Relaxed structures from a DFT study of interstitial Cu at the Se core of the 30° Shockley partial in ZnSe (F-43m)

They can include metastable forms and reference structures, such as a clean host or a free molecule. Learned potentials proposed many of the starting structures, and made any amorphous part.

The defect in the dipole's cell (CuSe288Zn288, charge +1), relaxed in r2SCAN:
577
Lattice="21.4935 -19.6491 0.9503 20.2659 19.6491 -1.1305 0 0 16.0278" pbc="T T T"
Se 11.005 9.374 -0.527
Zn 27.238 10.246 -0.536
Se 27.231 12.676 -0.504
Se 15.699 6.117 -0.37
Se 22.667 6.129 -0.351
Zn 24.959 6.969 -0.417
Se 17.988 9.387 -0.377
Se 24.936 9.408 -0.439
Zn 13.328 10.182 -0.434
Zn 20.302 10.208 -0.38
Se 13.35 12.657 -0.434
Se 20.306 12.662 -0.361
Zn 15.68 13.462 -0.366
Zn 22.621 13.492 -0.4
Zn 22.729 3.684 -0.266
Zn 18.012 6.93 -0.342
Se 22.649 15.943 -0.333
Zn 18.064 16.759 -0.278
Se 20.444 2.853 -0.241
Se 25.248 -0.429 -0.066
Zn 13.709 0.389 -0.065
Zn 20.617 0.407 -0.081
Zn 27.491 0.461 -0.091
Se 11.44 -0.448 -0.024
Se 16.16 -3.69 0.136
Se 23.117 -3.686 0.095
Zn 18.453 -2.866 0.081
Zn 25.426 -2.887 0.125
Se 30.199 -3.634 0.233
Zn 11.537 -2.881 0.243
Se 13.915 -6.962 0.315
Se 27.863 -6.958 0.255
Zn 30.182 -6.137 0.328
Zn 9.286 -6.178 0.502
Se 9.256 -3.749 0.529
Zn 32.55 -2.918 0.571
Se 37.222 -3.722 0.655
Zn 4.701 -2.871 0.725
Cu 8.136 -0.541 0.725
Se 4.794 -0.41 0.849
Se 32.764 -0.421 0.847
Se 39.679 -0.428 0.799
Zn 37.403 0.417 0.849
Zn 2.514 0.428 0.935
Se 37.579 2.864 1.052
Zn 5.12 3.677 1.195
Zn 33.082 3.793 1.196
Se 33.068 6.208 1.261
Zn 30.739 0.667 1.399
Se 30.754 3.032 1.448
Zn 7.518 6.896 1.414
Se 9.93 2.804 1.507
Zn 28.414 7.028 1.451
Se 28.409 9.451 1.457
Zn 26.074 13.485 1.513
Zn 12.257 3.637 1.628
Se 12.196 6.105 1.556
Se 26.134 6.157 1.584
Zn 14.517 6.918 1.622
Se 14.502 9.384 1.578
Se 21.466 9.395 1.622
Zn 16.823 10.195 1.623
Zn 23.772 10.222 1.572
Se 16.837 12.657 1.637
Se 23.764 12.665 1.595
Zn 19.159 13.479 1.648
Se 16.968 2.856 1.736
Se 23.902 2.855 1.747
Zn 26.163 3.723 1.661
Se 19.193 6.125 1.668
Zn 21.496 6.947 1.652
Se 19.202 15.936 1.716
Zn 21.526 16.777 1.688
Zn 19.267 3.674 1.752
Se 21.789 -0.422 1.938
Se 28.708 -0.412 1.938
Zn 10.258 0.389 1.943
Zn 17.165 0.409 1.917
Zn 24.068 0.412 1.92
Se 14.887 -0.421 1.953
Se 24.256 -16.771 2.108
Zn 19.638 -15.944 2.13
Se 19.629 -3.683 2.094
Se 26.638 -3.681 2.149
Zn 14.986 -2.867 2.13
Zn 21.931 -2.873 2.086
Se 19.7 -13.493 2.204
Se 26.663 -13.51 2.234
Zn 22.024 -12.672 2.191
Se 22.041 -10.216 2.211
Zn 17.416 -9.39 2.242
Zn 24.363 -9.412 2.232
Se 17.384 -6.946 2.219
Se 24.354 -6.949 2.194
Zn 26.674 -6.157 2.241
Zn 19.691 -6.133 2.177
Se 12.699 -3.705 2.247
Zn 28.959 -2.9 2.193
Zn 15.123 -12.64 2.284
Se 29.02 -10.268 2.328
Se 15.103 -10.207 2.317
Zn 12.747 -6.141 2.318
Zn 31.337 -9.444 2.41
Se 31.35 -6.956 2.353
Zn 10.46 -9.395 2.462
Se 10.444 -6.967 2.498
Zn 33.685 -6.181 2.514
Se 33.728 -3.7 2.577
Zn 8.112 -2.936 2.57
Se 5.802 -3.727 2.714
Zn 36.081 -2.903 2.662
Se 36.228 -0.436 2.839
Zn 40.847 0.42 2.81
Se 1.37 -0.413 2.937
Zn 5.932 0.447 2.879
Zn 33.985 0.461 2.872
Se 8.15 -0.524 2.979
Zn 36.476 3.718 3.068
Se 6.291 2.87 3.21
Se 34.151 2.887 3.177
Zn 31.912 7.024 3.28
Se 8.678 6.07 3.44
Se 29.593 6.234 3.441
Zn 8.689 3.577 3.455
Zn 29.555 3.826 3.467
Zn 11.002 6.902 3.541
Se 11.006 9.384 3.48
Zn 27.24 10.255 3.473
Se 27.235 12.686 3.505
Se 15.706 6.125 3.638
Zn 24.961 6.975 3.591
Se 17.993 9.392 3.63
Se 24.94 9.414 3.569
Zn 13.331 10.188 3.574
Zn 20.307 10.213 3.628
Se 13.352 12.662 3.573
Se 20.312 12.666 3.647
Zn 15.682 13.465 3.641
Zn 22.627 13.497 3.611
Se 13.473 2.848 3.668
Se 27.336 2.887 3.669
Zn 15.78 3.668 3.723
Zn 22.732 3.687 3.742
Se 22.67 6.132 3.658
Zn 18.018 6.936 3.666
Se 22.657 15.948 3.678
Zn 18.066 16.762 3.728
Se 20.446 2.855 3.769
Se 11.487 -0.452 3.942
Se 18.327 -0.415 3.939
Se 25.249 -0.429 3.941
Zn 20.613 0.408 3.926
Zn 27.491 0.462 3.916
Zn 13.746 0.407 3.95
Se 20.769 -16.776 4.125
Zn 23.104 -15.947 4.113
Se 16.155 -3.683 4.138
Se 23.12 -3.686 4.103
Zn 18.451 -2.864 4.086
Zn 25.428 -2.887 4.132
Se 23.172 -13.49 4.191
Zn 18.566 -12.664 4.216
Zn 25.504 -12.686 4.231
Se 18.568 -10.216 4.241
Se 25.529 -10.22 4.242
Zn 20.884 -9.402 4.215
Se 20.862 -6.948 4.184
Zn 16.216 -6.128 4.222
Zn 23.176 -6.145 4.19
Se 30.2 -3.63 4.241
Se 16.246 -13.489 4.276
Zn 13.943 -9.388 4.327
Zn 27.858 -9.427 4.312
Se 13.913 -6.953 4.314
Se 27.862 -6.947 4.26
Zn 30.184 -6.133 4.336
Zn 11.538 -2.893 4.256
Se 11.629 -10.201 4.449
Zn 9.286 -6.157 4.524
Se 9.262 -3.732 4.57
Zn 32.55 -2.916 4.578
Se 37.224 -3.719 4.661
Zn 4.708 -2.856 4.746
Se 39.682 -0.426 4.802
Se 4.792 -0.401 4.877
Se 32.764 -0.419 4.854
Zn 37.405 0.418 4.855
Zn 2.52 0.433 4.957
Se 37.581 2.865 5.06
Zn 5.107 3.69 5.204
Zn 33.082 3.793 5.201
Se 33.069 6.208 5.264
Zn 30.738 0.668 5.407
Zn 7.505 6.928 5.41
Se 9.921 2.81 5.498
Se 30.754 3.033 5.453
Zn 28.414 7.029 5.457
Se 28.41 9.452 5.464
Zn 26.087 13.511 5.524
Zn 12.239 3.642 5.631
Se 12.195 6.11 5.561
Se 26.135 6.158 5.591
Zn 14.516 6.919 5.629
Se 14.503 9.386 5.585
Se 21.47 9.399 5.63
Zn 16.823 10.196 5.63
Zn 23.776 10.232 5.58
Se 16.837 12.657 5.644
Se 23.776 12.676 5.604
Se 16.968 2.857 5.748
Zn 26.164 3.723 5.668
Se 19.193 6.127 5.677
Zn 21.497 6.95 5.66
Zn 19.159 13.48 5.655
Se 19.201 15.936 5.722
Zn 21.524 16.778 5.695
Se 23.903 2.855 5.754
Zn 19.267 3.675 5.762
Se 21.787 -0.422 5.944
Se 28.708 -0.412 5.945
Zn 10.279 0.368 5.866
Zn 17.158 0.409 5.93
Zn 24.067 0.411 5.926
Se 14.878 -0.416 5.977
Se 24.249 -16.765 6.114
Zn 19.641 -15.944 6.137
Se 19.627 -3.682 6.098
Zn 14.986 -2.864 6.138
Zn 21.929 -2.873 6.092
Se 19.703 -13.493 6.212
Se 26.657 -13.497 6.239
Zn 22.027 -12.674 6.2
Se 22.043 -10.217 6.219
Zn 17.416 -9.389 6.248
Zn 24.366 -9.414 6.243
Se 24.355 -6.95 6.204
Se 17.383 -6.945 6.223
Zn 19.691 -6.132 6.183
Se 26.638 -3.682 6.158
Zn 28.959 -2.9 6.202
Zn 15.123 -12.638 6.289
Se 15.103 -10.205 6.32
Se 29.016 -10.245 6.331
Zn 26.675 -6.157 6.253
Zn 12.75 -6.138 6.325
Se 12.703 -3.704 6.257
Zn 31.339 -9.439 6.42
Se 31.351 -6.952 6.361
Zn 10.462 -9.397 6.467
Se 10.449 -6.971 6.503
Zn 33.686 -6.18 6.522
Se 33.728 -3.699 6.584
Zn 8.147 -2.859 6.618
Se 5.836 -3.7 6.721
Zn 36.081 -2.903 6.668
Se 36.227 -0.435 6.843
Zn 40.842 0.422 6.818
Se 1.361 -0.413 6.944
Se 8.198 -0.437 6.861
Zn 5.965 0.458 6.881
Zn 33.985 0.462 6.878
Zn 36.475 3.72 7.075
Se 6.279 2.889 7.209
Se 34.15 2.888 7.184
Zn 31.913 7.017 7.285
Zn 8.666 3.645 7.429
Se 8.667 6.115 7.429
Se 29.593 6.231 7.446
Zn 29.555 3.824 7.473
Se 11.007 9.382 7.488
Zn 27.239 10.255 7.48
Se 27.234 12.684 7.512
Se 15.697 6.12 7.646
Zn 11.004 6.898 7.552
Zn 24.96 6.973 7.598
Se 17.988 9.388 7.637
Se 24.939 9.412 7.576
Zn 13.331 10.186 7.583
Zn 20.302 10.21 7.635
Se 13.351 12.659 7.58
Zn 15.681 13.463 7.648
Zn 22.624 13.497 7.617
Se 13.458 2.843 7.666
Se 27.336 2.885 7.676
Zn 15.766 3.663 7.733
Zn 22.731 3.686 7.75
Se 22.669 6.131 7.665
Zn 18.01 6.932 7.674
Se 20.309 12.663 7.653
Se 22.656 15.945 7.682
Zn 18.063 16.76 7.734
Se 20.445 2.854 7.778
Se 11.459 -0.451 7.943
Se 18.328 -0.416 7.946
Se 25.248 -0.429 7.948
Zn 20.612 0.407 7.933
Zn 27.49 0.461 7.923
Zn 13.709 0.409 7.982
Se 20.769 -16.775 8.133
Zn 23.105 -15.947 8.127
Se 16.156 -3.685 8.143
Se 23.118 -3.687 8.11
Zn 18.449 -2.865 8.093
Zn 25.426 -2.888 8.14
Se 23.175 -13.49 8.202
Zn 18.565 -12.663 8.223
Zn 25.51 -12.69 8.248
Se 18.566 -10.215 8.247
Zn 20.883 -9.402 8.222
Se 20.86 -6.948 8.191
Zn 16.215 -6.128 8.227
Zn 23.174 -6.146 8.198
Se 30.2 -3.631 8.248
Se 16.245 -13.488 8.282
Se 25.53 -10.224 8.254
Zn 13.943 -9.389 8.332
Zn 27.86 -9.434 8.332
Se 13.915 -6.956 8.32
Se 27.863 -6.952 8.272
Zn 30.183 -6.134 8.346
Zn 11.537 -2.869 8.271
Se 11.632 -10.209 8.451
Zn 9.286 -6.162 8.524
Se 9.271 -3.742 8.577
Zn 32.55 -2.916 8.586
Se 37.221 -3.721 8.668
Zn 4.71 -2.857 8.746
Se 39.674 -0.427 8.807
Se 4.793 -0.408 8.858
Se 32.765 -0.42 8.861
Zn 37.399 0.418 8.861
Zn 9.372 0.287 9.036
Zn 2.527 0.429 8.957
Se 37.579 2.866 9.067
Zn 5.119 3.672 9.227
Zn 33.082 3.793 9.209
Se 33.067 6.208 9.273
Zn 30.739 0.667 9.413
Se 9.821 2.755 9.414
Zn 7.517 6.895 9.446
Se 30.754 3.031 9.46
Zn 28.413 7.023 9.463
Se 28.409 9.446 9.468
Zn 26.075 13.498 9.531
Zn 12.177 3.546 9.63
Se 12.167 6.047 9.566
Se 26.133 6.154 9.597
Zn 14.483 6.888 9.637
Se 14.491 9.362 9.592
Se 21.464 9.392 9.636
Zn 16.811 10.182 9.637
Zn 23.77 10.222 9.586
Se 23.765 12.664 9.61
Zn 26.163 3.72 9.674
Se 19.189 6.122 9.683
Zn 21.492 6.944 9.666
Se 16.831 12.647 9.651
Zn 19.152 13.473 9.66
Se 19.195 15.93 9.728
Zn 21.518 16.772 9.697
Se 16.961 2.852 9.753
Se 23.902 2.852 9.761
Zn 19.259 3.67 9.768
Zn 17.149 0.403 9.935
Zn 24.066 0.409 9.933
Se 14.876 -0.422 9.983
Se 21.786 -0.423 9.95
Se 28.708 -0.413 9.952
Se 24.251 -16.769 10.124
Zn 19.639 -15.943 10.145
Se 19.625 -3.683 10.106
Zn 14.973 -2.867 10.139
Zn 21.927 -2.875 10.099
Se 19.701 -13.492 10.219
Zn 22.026 -12.673 10.208
Se 22.042 -10.217 10.227
Se 24.354 -6.951 10.211
Se 17.38 -6.944 10.231
Zn 19.688 -6.133 10.19
Se 26.637 -3.683 10.165
Zn 28.958 -2.901 10.209
Se 26.663 -13.511 10.255
Zn 15.122 -12.638 10.297
Se 29.019 -10.268 10.348
Se 15.101 -10.205 10.327
Zn 17.414 -9.388 10.255
Zn 24.365 -9.415 10.252
Zn 26.674 -6.158 10.261
Zn 12.748 -6.133 10.328
Se 12.698 -3.708 10.269
Zn 31.336 -9.446 10.428
Se 31.349 -6.958 10.368
Zn 10.463 -9.412 10.468
Se 10.454 -6.991 10.496
Zn 33.684 -6.183 10.529
Se 33.727 -3.702 10.591
Zn 8.118 -2.85 10.588
Se 5.815 -3.722 10.728
Zn 36.08 -2.904 10.676
Zn 40.834 0.421 10.82
Se 8.216 -0.495 10.938
Se 1.349 -0.417 10.938
Se 36.227 -0.436 10.852
Zn 6.006 0.349 10.876
Zn 33.985 0.461 10.887
Zn 36.474 3.719 11.082
Se 6.267 2.82 11.227
Se 34.149 2.887 11.192
Zn 31.912 7.018 11.294
Zn 8.659 3.492 11.429
Se 8.677 6.016 11.45
Zn 29.555 3.823 11.48
Se 29.592 6.23 11.454
Zn 10.989 6.873 11.547
Se 11.002 9.362 11.492
Zn 27.234 10.241 11.484
Se 27.229 12.667 11.516
Se 15.688 6.106 11.649
Zn 24.957 6.966 11.604
Se 17.982 9.38 11.643
Se 24.933 9.403 11.582
Zn 13.324 10.175 11.586
Zn 20.296 10.203 11.64
Se 13.348 12.651 11.586
Zn 22.615 13.488 11.62
Se 13.435 2.803 11.667
Se 27.336 2.884 11.683
Zn 15.733 3.643 11.728
Se 22.665 6.127 11.671
Zn 18.001 6.923 11.678
Se 20.301 12.656 11.659
Zn 15.677 13.459 11.654
Se 22.641 15.936 11.688
Zn 18.062 16.758 11.741
Se 20.443 2.851 11.783
Zn 22.728 3.682 11.756
Se 11.43 -0.5 11.931
Zn 20.61 0.404 11.938
Zn 27.491 0.46 11.929
Se 18.326 -0.418 11.952
Se 25.248 -0.43 11.954
Zn 13.645 0.331 11.986
Se 20.767 -16.776 12.14
Zn 23.104 -15.949 12.131
Se 23.117 -3.687 12.117
Zn 18.444 -2.866 12.1
Zn 25.426 -2.889 12.147
Se 23.173 -13.492 12.208
Zn 18.564 -12.663 12.23
Zn 20.881 -9.402 12.229
Se 20.859 -6.948 12.198
Zn 16.21 -6.126 12.235
Zn 23.172 -6.146 12.205
Se 16.15 -3.685 12.151
Se 16.244 -13.488 12.289
Zn 25.509 -12.694 12.253
Se 18.565 -10.215 12.254
Se 25.53 -10.227 12.262
Zn 13.94 -9.389 12.34
Zn 27.861 -9.439 12.338
Se 13.91 -6.956 12.328
Se 27.862 -6.956 12.279
Se 30.199 -3.633 12.255
Zn 11.557 -2.847 12.309
Zn 30.182 -6.136 12.352
Se 11.628 -10.208 12.462
Zn 9.289 -6.197 12.515
Se 9.288 -3.794 12.531
Zn 32.549 -2.918 12.593
Se 37.22 -3.724 12.675
Zn 4.693 -2.868 12.744
Se 39.678 -0.428 12.817
Se 4.746 -0.417 12.86
Se 32.764 -0.421 12.869
Zn 37.402 0.416 12.869
Zn 2.493 0.43 12.953
Se 37.579 2.864 13.074
Zn 5.118 3.665 13.215
Zn 33.081 3.793 13.217
Se 33.066 6.208 13.282
Zn 30.739 0.667 13.422
Zn 7.524 6.876 13.431
Se 9.918 2.763 13.504
Se 30.753 3.031 13.468
Zn 28.413 7.022 13.471
Se 28.407 9.444 13.476
Zn 26.066 13.472 13.53
Zn 12.229 3.617 13.631
Se 12.189 6.09 13.572
Se 26.133 6.153 13.604
Zn 14.507 6.908 13.641
Se 14.497 9.376 13.598
Se 21.46 9.389 13.642
Zn 16.817 10.189 13.644
Zn 23.766 10.214 13.592
Se 23.756 12.656 13.615
Zn 26.163 3.719 13.681
Se 19.186 6.12 13.688
Zn 21.489 6.941 13.672
Se 16.832 12.652 13.658
Zn 19.154 13.475 13.668
Se 19.195 15.932 13.736
Zn 21.517 16.773 13.704
Se 16.956 2.852 13.751
Se 23.902 2.852 13.767
Zn 19.255 3.669 13.771
Zn 10.312 0.318 13.865
Zn 17.159 0.406 13.944
Zn 24.066 0.409 13.939
Se 14.89 -0.43 13.988
Se 21.787 -0.423 13.957
Se 28.707 -0.413 13.959
Se 24.247 -16.771 14.133
Se 19.625 -3.683 14.112
Zn 21.927 -2.874 14.105
Zn 19.638 -15.944 14.151
Se 19.7 -13.493 14.226
Zn 22.025 -12.674 14.214
Se 22.04 -10.218 14.233
Se 24.353 -6.951 14.217
Se 17.38 -6.945 14.237
Zn 19.688 -6.133 14.197
Se 26.637 -3.683 14.172
Zn 14.985 -2.869 14.158
Zn 28.957 -2.901 14.215
Se 26.663 -13.519 14.259
Zn 15.121 -12.638 14.304
Se 29.021 -10.283 14.349
Se 15.1 -10.205 14.335
Zn 17.413 -9.389 14.262
Zn 24.363 -9.415 14.256
Zn 12.747 -6.155 14.345
Zn 26.673 -6.159 14.267
Se 12.71 -3.728 14.29
Zn 31.336 -9.453 14.43
Se 31.349 -6.963 14.374
Zn 10.46 -9.41 14.482
Se 10.446 -6.987 14.514
Zn 33.683 -6.186 14.535
Zn 8.117 -2.997 14.519
Se 8.108 -0.572 14.494
Se 33.727 -3.704 14.598
Se 5.794 -3.744 14.729
Zn 36.08 -2.905 14.682
Zn 5.923 0.436 14.849
Zn 40.836 0.42 14.833
Se 36.228 -0.437 14.86
Zn 33.986 0.461 14.894
Se 1.354 -0.417 14.956
Zn 36.474 3.719 15.089
Se 6.296 2.848 15.231
Se 34.15 2.887 15.199
Zn 31.911 7.02 15.303
Zn 8.699 3.547 15.452
Zn 29.555 3.824 15.488
Se 8.682 6.045 15.462
Se 29.592 6.231 15.462
Zn 11.001 6.889 15.557
Se 13.46 2.837 15.681
Se 27.336 2.885 15.691
Zn 15.766 3.657 15.739
Se 18.335 -0.418 15.959
Se 20.767 -16.777 16.148
Zn 23.103 -15.948 16.137
Se 23.173 -13.492 16.215
Zn 18.563 -12.663 16.236
Zn 20.881 -9.401 16.235
Se 20.859 -6.948 16.204
Zn 16.216 -6.132 16.245
Zn 23.172 -6.145 16.21
Se 16.244 -13.488 16.296
Zn 25.508 -12.693 16.254
Se 18.565 -10.215 16.261
Se 25.53 -10.226 16.265
Zn 27.862 -9.442 16.336
Zn 13.943 -9.395 16.351
Se 11.628 -10.205 16.474
